First-principles data

With harmonic transition-state theory on r2SCAN+rVV10//rev-vdW-DF2, we obtain for the reaction Cu(dmap)* + H* → Cu* + Hdmap* on Al/Cu-terminated η2-CuAl(001) (axes b < c < a) (Hdmap: 1-dimethylamino-2-propanol, dmap: 1-dimethylamino-2-propoxide) (remark: the same calculation in rev-vdW-DF2 missed its lab check on barriers; the saddle is only one stage's, and another may be higher; DFT didn't follow the whole path) a log10 k_fwd (s⁻¹ per site, unit coverages) at 200 °C of -11.3, a log10 k_fwd (s⁻¹ per site, unit coverages) at 300 °C of -7.0, a log10 k_fwd (s⁻¹ per site, unit coverages) at 400 °C of -4.1 and a log10 of the backward rate constant in site⁻¹ s⁻¹ at 300 °C and unit coverages of 5.6.

With harmonic transition-state theory on RPBE//rev-vdW-DF2, we obtain for Ir(acac)3* → Ir(acac)2* + acac* on Si-precovered Ir(111) (7.4 Si/nm²) (1.61 nm² cell, acac: acetylacetonate) (remark: DFT didn't follow the whole path; may be too fast, as any rise to the separated fragments isn't counted) a base-10 logarithm of the forward reaction rate constant in s⁻¹ at 200 °C of 0.6, a base-10 logarithm of the forward reaction rate constant in s⁻¹ at 300 °C of 2.9, a base-10 logarithm of the forward reaction rate constant in s⁻¹ at 400 °C of 4.6 and a log10 of the reactive uptake coefficient per gas-surface collision at T = 300 °C of -16.8.

Calculations on the breakup of surface-bound CH3OH into adsorbed CH3 and OH fragments on the (321) face of molybdenum already carrying 3.6 N(CH3)2 per square nanometer (slab area 1.11 × 10⁻¹⁴ cm² per cell) with harmonic transition-state theory on r2SCAN+rVV10//rev-vdW-DF2 (remark: the same calculation in rev-vdW-DF2 missed its lab check on clean surfaces' barriers) yield a base-10 logarithm of the forward reaction rate constant in s⁻¹ at 200 °C of 6.2, a base-10 logarithm of the forward reaction rate constant in s⁻¹ at 300 °C of 7.4, a base-10 logarithm of the forward reaction rate constant in s⁻¹ at 400 °C of 8.3, a log10 of the backward rate constant in site⁻¹ s⁻¹ at 300 °C and unit coverages of -14.9 and a log10 of the reactive sticking coefficient at 300 °C, neglecting site blocking by the layer of -5.5.

Calculations on the reaction SiCH3* + H* → CH4* + Si* on Si-terminated Mo5Si3(110) with harmonic transition-state theory on rev-vdW-DF2 (remark: this method missed its lab check on barriers; a lower path, on which other bonds change too, may exist) yield a log10 k_fwd (s⁻¹ per site, unit coverages) at 200 °C of -14.2, a log10 k_fwd (s⁻¹ per site, unit coverages) at 300 °C of -9.4, a log10 k_fwd (s⁻¹ per site, unit coverages) at 400 °C of -6.0 and a log10 of the backward rate constant in site⁻¹ s⁻¹ at 300 °C and unit coverages of -4.1.